First-principles data

| Crystal | System | Method | Remark | Electric quadrupole coupling constant C_Q of the O-17 nucleus [MHz] | Quadrupolar asymmetry |
|---|---|---|---|---|---|
| a-InGaZnO4 (low density, 5.24 g/cc) | O atom (bonded to 1 Ga and 2 Zn; 2.72 Å from the defect) at an O vacancy holding one H (charge -1; as H on metal; the missing O was bonded to 2 Ga and 1 Zn; nearest metals Ga at 2.0 Å, Ga at 2.2 Å, In at 2.6 Å, Zn at 2.6 Å and Ga at 3.3 Å) | r²SCAN | such values missed their lab check; a learned potential made the glass; it may ionize in a larger cell; metals trap two of the electrons, and in HSE06 such forms are almost never as stable as charge +1 | 5.71 | 0.46 |